{"compound": "monoclinic MgCa₃C₆", "space_group": "Pm", "method": "Hartree-Fock", "remark": "doubtful: the cell and its end members may not have kept one structure", "energy of mixing from Mg2C3 and Ca2C3 in the Pnnm structure [meV/atom]": 32.3}